DFT results

I-4 Ni3P(110) on Fm-3m SrS(100)
functional: r²SCAN+rVV10
remark: this method failed a lab check: work of separation
work of separation: 1.04 J/m²

marcasite-type NiSb2(010)/cubic Li3Sb(110) Schottky contact
functional: r²SCAN+rVV10 with HSE06 band edges
remark: this method failed a lab check: a barrier's change between two metals on one substrate
electron barrier: 0.809 eV
hole barrier: 0.220 eV

cubic CdTe(100)/orthorhombic Si2CN4(100)
functional: r²SCAN+rVV10
work of separation: 0.451 J/m²
shortest distance across: 2.19 Å
interface dipole: -0.924 eV

CaIr2Be3 [P6/mmm]
functional: PBEsol
density: 9.17 g/cm³
energy above competing phases: 139 meV/atom
states at Fermi level: 0.56 per eV per atom

tetragonal Ni3P(110)/γ-AgI(100)
functional: r²SCAN+rVV10
remark: this method failed a lab check: work of separation
work of separation: 0.926 J/m²

La2NBr [R-3m]
functional: r²SCAN+rVV10
remark: the crystal is unstable
energy given off on taking up solid Al: 0.77 eV per Al atom

orthorhombic SrHfO3(010)/orthorhombic CaZrO3(010) heterojunction
functional: r²SCAN+rVV10 with HSE06 band edges
valence offset (film less substrate): 0.278 eV
conduction offset (film less substrate): 0.388 eV

P-3m1 MgI2(0001) on Fm-3m Li2S(111)
functional: r²SCAN+rVV10
work of separation: 0.235 J/m²
shortest distance across: 3.01 Å
interface dipole: -0.245 eV